Calculated properties

rhombohedral AlGaCO (R3m) was studied in RPBE, where its volume equals 13 Å³ per atom.

Within DFT-LDA, a sheet of BN (-1.2% uniaxial strain along a shortest lattice vector) (remark: without LO-TO splitting) is found to have a highest zone-center phonon frequency of 1426 cm⁻¹.